* Pb4IF7 (#63): r²SCAN shifted to the HSE06 gap+SOC real part of the refractive index for E ∥ a at 589 nm 2.15, index of refraction along b at a wavelength of 589 nm 2.09, refractive index n_c at 589 nm 2.17
* MnFeSiO4 (Pnma): r²SCAN+U shifted to the HSE06 gap real part of the refractive index for E ∥ a at 589 nm 1.82, index of refraction along b at a wavelength of 589 nm 1.85, refractive index n_c at 589 nm 1.84 [experiment: refractive index 1.8 (olivine, at 589 nm, least principal value), refractive index 1.85 (olivine, at 589 nm, greatest principal value)]
* Fe2MgCsCl8 (#2): r²SCAN+U+rVV10 shifted to the HSE06 gap RI at 589 nm (vibration direction 30° from a) 1.81, refractive index for 589 nm light polarised at an angle of 28° to the b-axis 1.84, n at 589 nm along the indicatrix axis 40° from the crystallographic c axis 1.86
* VP4 (#15): r²SCAN shifted to the HSE06 gap RI at 589 nm (vibration direction 37° from a) 4.10, n at 589 nm along the indicatrix axis 15° from the crystallographic c axis 5.16, index of refraction along b at a wavelength of 589 nm 5.05
* PdTlLiO4 (#74): r²SCAN shifted to the HSE06 gap real part of the refractive index for E ∥ a at 589 nm 2.60, index of refraction along b at a wavelength of 589 nm 2.42, refractive index n_c at 589 nm 2.45
* CuCm4O7 (#12): r²SCAN shifted to the HSE06 gap n at 589 nm along the indicatrix axis 61° from the crystallographic c axis 2.14, RI at 589 nm (vibration direction 18° from a) 2.32, index of refraction along b at a wavelength of 589 nm 2.61
* Sr2TiO(PO4)2 (Cc): r²SCAN shifted to the HSE06 gap n at 589 nm along the indicatrix axis 23° from the crystallographic c axis 1.81, index of refraction along b at a wavelength of 589 nm 1.82, RI at 589 nm (vibration direction 54° from a) 1.92
* MgTlBr2Cl (#123): r²SCAN+rVV10 shifted to the HSE06 gap refractive index perpendicular to the c axis at 589 nm 2.04, refractive index n_c at 589 nm 2.05